{"formula": "Si diffusion along the Σ11 (332)[1-10] symmetric tilt grain boundary in bcc Mo", "xc": "r2SCAN", "remark": "this method missed its lab check", "relative stability of substitutional Si (energy above the lowest-energy Si state there) [eV]": 0.00, "energy of the Si_Mo–v_Mo pair above the most favourable Si configuration there [eV]": 1.26, "interstitial or interstitialcy Si defect energy, with the most stable Si state there as zero [eV]": 0.66}
{"formula": "zinc-blende AlAs", "sg": "F-43m", "case": "Re on Al's site", "xc": "r²SCAN with HSE06 band edges", "remark": "spin-orbit coupling matters here, and is left out; less sure for a partly filled d or f shell; a charge may not be stable", "ε(-/0) − Ev [eV]": 2.04, "Ec − ε(-/0) [eV]": 0.05}
{"formula": "SiO2 film on Si3N4", "case": "O atom (bonded to 2 Si at 1.60 to 1.61 Å with an angle of 130°; 5.0 Å from the defect's centre; 1.5 Å into the amorphous SiO2 from the interface) at an O vacancy (charge 0; 5.1 Å into the amorphous SiO2 from the interface) in a stack", "xc": "r²SCAN ΔSCF on HSE06 geometries", "remark": "atoms' shifts narrowly missed their lab check; one small model of the interface", "ΔBE (O 1s, same atom, with defect minus without) [eV]": -0.07}
{"formula": "*HCN → *CN + *H over Rh(100)", "xc": "harmonic transition-state theory on rev-vdW-DF2", "remark": "this method missed its lab check on barriers", "log₁₀ of the forward rate constant kf (s⁻¹) at 200 °C": 7.7, "log₁₀ of the forward rate constant kf (s⁻¹) at 300 °C": 8.7, "log₁₀ of the forward rate constant kf (s⁻¹) at 400 °C": 9.4, "log10 of the reverse rate constant in s⁻¹ at 300 °C, per site at unit coverages": 6.4, "log10 of the reactive sticking coefficient at 300 °C": 0.0}
{"formula": "RuSi (ruthenium monosilicide)", "sg": "Pm-3m, No. 221", "case": "fully relaxed (123)[11-1] shear deformation", "xc": "r2SCAN", "remark": "not checked against measurements; in r2SCAN an instability sets in before the peak", "engineering shear strain γm corresponding to the stress maximum [%]": 24.5}
{"formula": "4H-silicon carbide", "case": "nearest-neighbor C_Si–Cl_C pair, hk configuration, C(h) and Si(k) sites, total magnetic moment 1 μ_B for q = 0 and 0 μ_B for q = -1", "xc": "HSE06", "remark": "the same atoms are lower as another defect; depends on the cell's size; such values missed their lab check", "emission FWHM at 0 K for hole capture in charge state -1 [eV]": 0.48}
{"formula": "O vacancy close to the SiO2/Al0.25Ga0.75N interface for the two polar orientations of Al0.25Ga0.75N", "case": "1.1 Å into the amorphous SiO2 from interface 2, the N face, (000-1), of Al0.25Ga0.75N against SiO2, total charge 0, reaction: Si-Si + a free H atom → Si• + H-Si, or a bridge of H", "xc": "r2SCAN", "remark": "one path at one site in one model; not checked against measurements", "energy barrier from the initial state to the transition state [eV]": 0.39, "reverse energy barrier [eV]": 1.62, "reaction energy [eV]": -1.24}
{"formula": "amorphous indium zinc oxide with an atomic In:Zn ratio of 2:1", "case": "O atom (neighbours Zn at 1.96 Å (which has 4 O), In at 2.18 Å (5 O), In at 2.19 Å (6 O), In at 2.20 Å (5 O); 2.42 Å from the defect) at an O vacancy (charge +2; the missing O was bonded to 2 In and 2 Zn; nearest metals Zn at 2.1 Å, In at 2.4 Å, Zn at 2.5 Å, In at 2.7 Å and In at 3.2 Å)", "xc": "LAK with a full core hole on r²SCAN geometries", "remark": "such values missed their lab check; a learned potential made the glass", "O K-edge absorption onset shift relative to the same atom without the defect [eV]": -0.47, "defect-induced shift of the same atom's O K-edge absorption centroid [eV]": -0.08}